Computed values

Sn2Te3 (space group R-3m), neutral H interstitial, 35-atom cell, Sn-rich | DFT (LDA) (remark: doubtful: it includes the strain energy of another functional's geometry) | defect formation energy: 0.34 eV
In3Ga4AsSb6 (space group P1), neutral As-on-Ga antisite (site 1 of 4), 28-atom cell, from the pure elements | TM (remark: doubtful: it includes the strain energy of another functional's geometry) | defect formation energy: 1.32 eV